Calculated properties

* SrPdPtGa5 in Imm2: r²SCAN states at the Fermi level per eV per atom of its element (Sr 4d) 0.20, states at the Fermi level per eV per atom of its element (Pd 4d) 0.15, states at the Fermi level per eV per atom of its element (Pt 5d) 0.19, states at the Fermi level per eV per atom of its element (Ga 4s) 0.042, states at the Fermi level per eV per atom of its element (Ga 4p) 0.23
* V5As3 in Pnma: r²SCAN states at the Fermi level per eV per atom of its element (V 3d) 0.50, states at the Fermi level per eV per atom of its element (As 4s) 0.005, states at the Fermi level per eV per atom of its element (As 4p) 0.061